r2SCAN with HSE06 band edges gives Co on Si's site in GeSi3 (space group P-4m2) (an ordered alloy, on the 1c site with 4 Si neighbours at a mean 2.36 Å) (remark: unreliable, as a larger cell changes the relaxation energy greatly; this method missed its lab check on levels) a mean phonon energy (electron capture at charge +1) of 28 meV. DD-RSH-CAM predicts that Ta substituting for Ge (TaGe) in orthorhombic GeSe (remark: a charge may not be stable; unreliable, as a larger cell changes the relaxation energy greatly) has a mean phonon energy (electron capture at charge +1) of 10 meV. DD-RSH-CAM predicts that Re substituting for Si (ReSi) in zinc-blende Ge$_{0.5}$Si$_{0.5}$ (remark: unreliable, as a larger cell changes the relaxation energy greatly) has a mean phonon energy (electron capture at charge 0) of 30 meV. DD-RSH-CAM predicts that a substitutional Rh dopant (RhSi) in diamond cubic Si (remark: unreliable, as a larger cell changes the relaxation energy greatly) has a mean phonon energy (hole capture at charge 0) of 35 meV. r2SCAN with HSE06 band edges predicts that Ru substituting for Ga (RuGa) in zinc-blende GaAs (space group F-43m) (remark: unreliable, as a larger cell changes the relaxation energy greatly) has a mean phonon energy (electron capture at charge +1) of 22 meV.